## La4P3 (R-3m)
r²SCAN+rVV10 results
interband contribution to ε2 at 3 eV: 8.7
interband contribution to ε2 at 5 eV: 6.3

## monoclinic AuIrTe4 (gold iridium telluride) (P2/m, #10)
r²SCAN+rVV10 results
bulk modulus: 44 GPa